{"formula": "RbTl4Br5", "sg": "#71", "xc": "r2SCAN+rVV10", "energy above hull [meV/atom]": 29, "cohesive energy [eV/atom]": 2.90, "density [g/cm³]": 5.89, "formation energy with spin-orbit coupling [eV/atom]": -1.064}